Ba2ZnGe in P21/m was studied in r²SCAN, where its mean Bader basin volume (Ba) equals 33.3 Å³, its mean Bader basin volume (Zn) equals 32.1 Å³ and its mean Bader basin volume (Ge) equals 40.6 Å³.
Within r²SCAN, Hf2TiN in Immm is found to have a mean Bader basin volume (Hf) of 19.3 Å³, a mean Bader basin volume (Ti) of 14.3 Å³ and a mean Bader basin volume (N) of 12.0 Å³.
Within r²SCAN, Ag6AuSb in P4/mmm is found to have a mean Bader basin volume (Ag) of 17.3 Å³, a mean Bader basin volume (Au) of 20.4 Å³ and a mean Bader basin volume (Sb) of 22.3 Å³.
Within r²SCAN+rVV10, LiCaBr3 in P21/m is found to have a mean Bader basin volume (Li) of 3.9 Å³, a mean Bader basin volume (Ca) of 13.7 Å³ and a mean Bader basin volume (Br) of 42.0 Å³.
YCoSn3 in I4mm was studied in r²SCAN, where its mean Bader basin volume (Y) equals 18.3 Å³, its mean Bader basin volume (Co) equals 16.3 Å³ and its mean Bader basin volume (Sn) equals 26.6 Å³.
PtCu4Si in C2/m was studied in r²SCAN, where its mean Bader basin volume (Pt) equals 18.2 Å³, its mean Bader basin volume (Cu) equals 10.9 Å³ and its mean Bader basin volume (Si) equals 11.8 Å³.
Na2PbGeBr6 in R3 was studied in r²SCAN+rVV10, where its mean Bader basin volume (Na) equals 9.5 Å³, its mean Bader basin volume (Pb) equals 25.5 Å³, its mean Bader basin volume (Ge) equals 18.0 Å³ and its mean Bader basin volume (Br) equals 40.1 Å³.
La3In4Si in I4/mcm was studied in r²SCAN, where its mean Bader basin volume (La) equals 24.8 Å³, its mean Bader basin volume (In) equals 30.3 Å³ and its mean Bader basin volume (Si) equals 32.7 Å³.